First-principles data

When Cd diffusing by the vacancy mechanism in zirconium (space group P63/mmc, No. 194) (occupying the Zr lattice site, associated with a missing Zr atom) is calculated with optB86b-vdW on r2SCAN geometries (remark: not checked against measurements), the activation energy for migration within the (001) plane is 0.75 eV, the upper bound on the barrier to 3D long-range migration, E_m is 0.81 eV, the energy of the highest solute–vacancy exchange transition state above the lowest-energy solute–vacancy pair is 0.75 eV and the solute–vacancy binding energy (positive = attractive) is 0.06 eV.
When Mg diffusing interstitially in iridium oxide (space group P42/mnm, No. 136) is calculated with r²SCAN (remark: not checked against measurements; a structure wasn't relaxed in its final electronic state; too small to resolve in some methods), the diffusion barrier along [001] is 0.04 eV and the barrier to long-range 3D migration is 2.25 eV.
We ran PBEsol on r2SCAN geometries on Pt diffusing by the vacancy mechanism in palladium silicide (space group P-62m, No. 189) (occupying the Pd lattice site, associated with a missing Pd atom) (remark: not checked against measurements; activation energies built on it missed their lab check) and found that its diffusion barrier along [001] is 1.32 eV, its upper bound on the barrier to 3D long-range migration, E_m is 1.49 eV and its energy of the highest solute–vacancy exchange transition state above the lowest-energy solute–vacancy pair is 1.06 eV.
When Sn diffusing by the vacancy mechanism in ruthenium monosilicide (space group Pm-3m, No. 221) (starting from an Sn_Ru–V_Ru pair, whose minimum-energy arrangement puts Sn on the Si sublattice) is calculated with r²SCAN (remark: not checked against measurements; an upper bound; activation energies built on it missed their lab check), the barrier to long-range 3D migration is 3.40 eV and the energy of the highest solute–vacancy exchange transition state above the lowest-energy solute–vacancy pair is 1.27 eV.
We ran RPBE on r2SCAN geometries on Au diffusing interstitially in N3 Ta4 (space group I4/mmm, No. 139) (vacancy-ordered B1 superstructure) (remark: not checked against measurements; a lower path may be missing) and found that its activation energy for migration within the (001) plane is 4.00 eV, its upper bound on the barrier to 3D long-range migration, E_m is 4.36 eV and its transition-state solution energy of Au, highest saddle, vs. elemental bulk Au is 9.89 eV.
When Sb diffusing by the vacancy mechanism in Al1 Ir1 (space group Pm-3m, No. 221) (occupying the Al lattice site, associated with a missing Al atom) is calculated with PBEsol on r2SCAN geometries (remark: not checked against measurements; an upper bound; activation energies built on it missed their lab check), the barrier to long-range 3D migration is 2.14 eV and the energy of the highest solute–vacancy exchange transition state above the lowest-energy solute–vacancy pair is 1.83 eV.
We ran optB86b-vdW on r2SCAN geometries on Ir diffusing by the vacancy mechanism in tantalum nitride (space group P-6m2, No. 187) (occupying the Ta lattice site, associated with a missing Ta atom) (remark: not checked against measurements; activation energies built on it missed their lab check) and found that its activation energy for migration within the (001) plane is 4.11 eV, its upper bound on the barrier to 3D long-range migration, E_m is 4.73 eV and its energy of the highest solute–vacancy exchange transition state above the lowest-energy solute–vacancy pair is 3.57 eV.
We ran r²SCAN on Fe migration by the interstitial mechanism in Ta (space group P42/mnm) (remark: not checked against measurements; activation energies built on it missed their lab check) and found that its barrier to long-range 3D migration is 1.33 eV.
When diffusion of the pair of substitutional S and a vacancy on Si sites along the (103)[010] symmetric tilt grain boundary in C11b MoSi2 is calculated with r²SCAN (remark: not checked against measurements), the migration energy barrier in the [010] direction is 2.11 eV, the migration energy barrier in the [-301] direction is 2.52 eV, the minimum migration barrier over directions, relative to the bulk value is 0.96 eV and the migration barrier in the easiest direction minus the bulk's, plus the segregation energy is -0.45 eV.
We ran GGA-PBEsol on Pd diffusing interstitially in θ-aluminum oxide (path: the lowest for long-range travel along one line, charge +2) (remark: not checked against measurements) and found that its migration barrier E_m is 1.05 eV.
We ran optB86b-vdW on r2SCAN geometries on Na diffusing by the vacancy mechanism in niobium trialuminide (space group I4/mmm, No. 139) (occupying the Al lattice site, associated with a missing Al atom) (remark: not checked against measurements; an upper bound; activation energies built on it missed their lab check) and found that its activation energy for migration within the (001) plane is 1.17 eV, its upper bound on the barrier to 3D long-range migration, E_m is 1.63 eV and its energy of the highest solute–vacancy exchange transition state above the lowest-energy solute–vacancy pair is 0.61 eV.
When Re diffusing by the vacancy mechanism in titanium trialuminide (space group I4/mmm, No. 139) (starting from an Re_Al–V_Al pair, whose minimum-energy arrangement puts Re on the Ti sublattice) is calculated with RPBE on r2SCAN geometries (remark: not checked against measurements; activation energies built on it missed their lab check), the activation energy for migration within the (001) plane is 1.55 eV, the upper bound on the barrier to 3D long-range migration, E_m is 2.00 eV and the energy of the highest solute–vacancy exchange transition state above the lowest-energy solute–vacancy pair is 1.55 eV.
When Nb diffusing interstitially in pentatitanium trisilicide (space group P63/mcm, No. 193) is calculated with r²SCAN (remark: not checked against measurements), the diffusion barrier along [001] is 0.87 eV, the barrier to long-range 3D migration is 3.27 eV, the transition-state solution energy of Nb, highest saddle, vs. elemental bulk Nb is 3.85 eV, the energy of the true interstitial relative to the lowest-energy configuration, in which it occupies a host site is 0.22 eV and the activation energy for migration as a true interstitial, with no stop on a host atom's site is 0.65 eV.
We ran optB86b-vdW on r2SCAN geometries on Li migration by the interstitial mechanism in HfB2 (space group P6/mmm) (remark: not checked against measurements) and found that its activation energy for migration within the (001) plane is 0.79 eV and its barrier to long-range 3D migration is 1.73 eV.
We ran r²SCAN on Ti diffusing by the vacancy mechanism in rhodium silicide (space group Pnma, No. 62) (at a Rh lattice site with a paired Rh vacancy, cell axes ordered b < a < c) (remark: not checked against measurements; an upper bound; activation energies built on it missed their lab check) and found that its diffusion barrier along [010] is 2.88 eV, its upper bound on the migration barrier within the (001) plane is 3.08 eV, its upper bound on the barrier to 3D long-range migration, E_m is 3.33 eV and its energy of the highest solute–vacancy exchange transition state above the lowest-energy solute–vacancy pair is 2.82 eV.
We ran r²SCAN on Ta diffusing by the vacancy mechanism in niobium disilicide (space group P6222, No. 180) (occupying the Nb lattice site, associated with a missing Nb atom) (remark: not checked against measurements; an upper bound; activation energies built on it missed their lab check) and found that its barrier to long-range 3D migration is 5.05 eV and its energy of the highest solute–vacancy exchange transition state above the lowest-energy solute–vacancy pair is 4.94 eV.
We ran r²SCAN on Pd migration by the interstitial mechanism in Mo2N (space group I41/amd) (remark: not checked against measurements; the host's order may not be its lowest; the perfect host can distort, which makes this less sure; the ideal crystal is unstable in this method; a lower, disordered structure isn't counted) and found that its activation energy for migration within the (001) plane is 2.02 eV, its barrier to long-range 3D migration is 2.21 eV and its transition-state solution energy of Pd, highest saddle, vs. elemental bulk Pd is 6.15 eV.
When diffusion of the pair of substitutional S and a vacancy on Al sites along the Σ3 (112)[1-10] symmetric tilt grain boundary in CsCl-type NiAl is calculated with r²SCAN (remark: not checked against measurements; may depend on the cell's width; the defect's lowest form includes an antisite, and might come apart; a path might leave an antisite behind; a lower path may exist), the migration energy barrier in the [1-10] direction is 2.02 eV, the migration energy barrier in the [11-1] direction is 2.19 eV, the minimum migration barrier over directions, relative to the bulk value is -0.30 eV and the migration barrier in the easiest direction minus the bulk's, plus the segregation energy is -0.97 eV.
When Au migration by the vacancy mechanism in TiTaN2 (space group I41/amd) (an ordered alloy, on N's site, paired with a vacancy of N) is calculated with r²SCAN (remark: not checked against measurements; activation energies built on it missed their lab check), the diffusion barrier along [010] is 2.84 eV, the upper bound on the barrier to 3D long-range migration, E_m is 2.89 eV and the energy of the highest solute–vacancy exchange transition state above the lowest-energy solute–vacancy pair is 2.16 eV.
We ran optB86b-vdW on r2SCAN geometries on Mo diffusing by the vacancy mechanism in hafnium carbide (space group Fm-3m, No. 225) (occupying the Hf lattice site, associated with a missing Hf atom) (remark: not checked against measurements; a lower path may be missing; activation energies built on it missed their lab check) and found that its barrier to long-range 3D migration is 5.71 eV and its energy of the highest solute–vacancy exchange transition state above the lowest-energy solute–vacancy pair is 5.71 eV.
When Pd diffusing interstitially in CuAu-I ordered In0.5Ga0.5As (an ordered alloy, path: the lowest for long-range travel within one plane, charge 0) is calculated with r²SCAN (remark: not checked against measurements), the migration barrier E_m is 0.20 eV.
When Cr diffusing interstitially in wurtzite beryllium oxide (path: the lowest for long-range travel within one plane, charge +3) is calculated with GGA-PBEsol (remark: not checked against measurements), the migration barrier E_m is 1.86 eV.
We ran r²SCAN on diffusion of the interstitial C along the coincidence interface of Si-terminated CoSi2(111) with β-Si3N4(0001) (4:1 coincidence cell, rotation angle 0°, Si3N4 strained by -1.2% and -1.2%) (remark: this method missed its lab check; an idealized interface; depends on the coverage, as the cell is narrow) and found that its migration energy barrier in the [-101] direction is 1.62 eV and its migration energy barrier in the [1-21] direction is 1.62 eV.
We ran optB86b-vdW on r2SCAN geometries on Sb diffusing by the vacancy mechanism in Al1 Os1 (space group Pm-3m, No. 221) (occupying the Os lattice site, associated with a missing Os atom) (remark: not checked against measurements; an upper bound; activation energies built on it missed their lab check) and found that its barrier to long-range 3D migration is 3.03 eV and its energy of the highest solute–vacancy exchange transition state above the lowest-energy solute–vacancy pair is 1.32 eV.